| Crystal | Symmetry | Case | Method | Remark | Result |
|---|---|---|---|---|---|
| Cd8S3Se4Te | Cm | - | GGA-PBEsol | - | ΔH_f -0.54 eV/atom |
| Mg3S5Te3Zn5 | P3m1 | Ga(Zn) (site 5 of 5), site fraction 1/15 | BEEF-vdW | doubtful: the moment doesn't fit the electron count, so bands are partly filled on this k-mesh | net magnetic moment of the simulation cell (spin only) 0.872 μ_B; maximum site-projected spin moment 0.166 μ_B |
| Ge2HfZr | Pmc21 | - | GGA-PBEsol | - | ΔH_f -0.82 eV/atom |
| Al3As3Ga5P5 | Pm | O(P) (site 5 of 5), site fraction 1/10 | r²SCAN | - | substitution energy -1.15 eV |
| molybdenum diarsenide | C2/m | - | r2SCAN+rVV10 | - | density of states within about 0.4 eV of the Fermi energy 0.355 states/eV per atom |
| AgAlAu14 | P4/mmm | - | vdW-DF2 | - | density of states within about 0.4 eV of the Fermi energy 0.285 states/eV per atom |
| dinickel boride | I4/mcm | Cl(B), site fraction 1/8 | r²SCAN | - | density of states within about 0.4 eV of the Fermi energy 0.571 states/eV per atom |
| CdSTe2Zn2 | Cm | - | HSE | - | calculated VBM–CBM gap 1.56 eV |
| Cu2GeHgS2Se2 | Fmm2 | (110) facet, slab thickness = 8.4 Å | LDA | doubtful: it includes the strain energy of another functional's geometry | surface energy γ 0.72 J/m^2 |
| Na2ScO6I | R-3 | (11-20) surface, 11.0 Å film | GGA-PBEsol | - | IP 6.29 eV |
| AlC2Ta3 MAX phase | - | Hf(Ta) (3-fold site), dopant: Hf, 4.17% | HSE03 | - | density of states within about 0.4 eV of the Fermi energy 0.200 states/eV per atom |
| TiNi7 | P-6m2 | - | GGA-PBEsol | - | density of states within about 0.4 eV of the Fermi energy 1.387 states/eV per atom; degree of spin polarisation around E_F -23.41 %; maximum site-projected spin moment 0.364 μ_B |
| Cu7NiZn4 | P-1 | - | HSE | - | density of states within about 0.4 eV of the Fermi energy 0.244 states/eV per atom |
| HfH2Se2 | C2/m | (010) surface, 11.4 Å film | mBEEF | - | IP 6.14 eV |
| InAl4PAs4 | R3m | Ge substituting for As (site 3 of 4), 1 in 16 | MVS | doubtful: the moment doesn't fit the electron count, so bands are partly filled on this k-mesh | calculated largest eigenvalue gap in the neighborhood of the Fermi level 1.442 eV; calculated E_LUMO − E_HOMO 0.000 eV |
| Cl9Cs4In2Se | I4/mmm | intermediate pair configuration | GGA-PBEsol | - | net magnetic moment of the simulation cell (spin only) 2 μ_B; maximum site-projected spin moment 0.556 μ_B; pairwise interaction energy ΔE_int (positive = repulsive) -0.166 eV |
| Ni4PdGa3 | P4/mmm | - | vdW-DF3-opt2 | - | density of states within about 0.4 eV of the Fermi energy 0.434 states/eV per atom |
| Ag2In2SSeTe2 | C2 | - | vdW-DF2 | - | ΔH_f -0.37 eV/atom |
| Hg4MgSTe4 | Imm2 | - | r²SCAN | - | volume per atom 32.8 Å^3/atom |
| Zr2VSi2 | P4/mbm | - | GGA-PBEsol | - | density of states within about 0.2 eV of the Fermi energy 0.576 states/eV per atom |
| CuLa3O6 | P2/m | (110) facet, slab thickness = 12.6 Å | GGA-PBEsol | - | IP 5.22 eV |
| tungsten hemicarbide | - | (11-20)-oriented slab, approximately 10 Å thick | SG4 | - | E_vac − E_F 3.73 eV |
| silicon monoselenide | Cmc21 | freestanding sheet, 1L | vdW-DF-cx | - | hole effective mass (harmonic mean over directions) 1.905 mₑ |
| AlHfInTi | P4mm | Nb(Hf), site fraction 1/8 | r²SCAN | - | density of states within about 0.4 eV of the Fermi energy 0.674 states/eV per atom |